Crystal; Symmetry; System; Theory; Work function Φ [eV]
BiSc2O2; I4/mmm; (101) surface; DFT-r2SCAN; 4.0
Sc2CdO; R-3m, No. 166; (10-14) face; DFT-r2SCAN; 3.2
Nb2Ir; P42/mnm; (100) surface; r2SCAN+rVV10; 4.6
Pd13Sn2; P-1, No. 2; (1 2 0) face; RPBE; 4.8
Nb7Zn6; R-3m; (01-18) surface; DFT-r2SCAN; 4.2
BaPd2SnSb; P2_1/m, No. 11; (1 1 1) face; DFT-r2SCAN; 3.7
TiIr; P4/mmm, No. 123; (2 1 2) face; DFT-r2SCAN; 4.0
Zr5NiSb9; P4/n, No. 85; (1 3 1) face, no spin; DFT-r2SCAN; 4.4
BiSb2Te4; R-3m, No. 166; (0001) face; r2SCAN+rVV10; 4.4
Hf3CuGa3; Cmcm, No. 63; (1 1 2) face; DFT-r2SCAN; 4.2
Ni3CuN; Pm-3m, No. 221; (1 1 1) face; DFT-r2SCAN; 5.3
PbInO2; R-3m, No. 166; (01-18) face; DFT (LDA); 3.9
CaB4; P4/mbm; (201) surface; DFT (LDA); 3.5
Mg4Ag2Ga5; P2/m; (10-4) surface; DFT-r2SCAN; 4.2
Sc16Ge7BSe32; P-43m, No. 215; (1 0 0) face; DFT-r2SCAN; 4.3
TaIrSi; Pnma, No. 62; (1 1 1) face; r2SCAN+rVV10; 4.6
Re2Al; I4/mmm, No. 139; (1 0 7) face; DFT-PBEsol; 4.4
Zr2RuGa3; P6_3/mmc, No. 194; (10-10) face; DFT-r2SCAN; 3.6
Cr3Si-type Mo3Sn; -; (1 0 0) face; DFT-PBEsol; 4.3
Nb12InSn3; Pmmm, No. 47; (1 1 2) face; DFT-PBEsol; 4.0
CuAl7; Fm-3m; (110) surface; DFT-r2SCAN; 4.1
Y2Ge5; Pmmn; (114) surface; DFT-r2SCAN; 3.7
PtGe2; Pnnm, No. 58; (0 0 1) face; DFT-r2SCAN; 4.7
ZrCuSn2; P4/nmm; (113) surface; DFT-r2SCAN; 4.3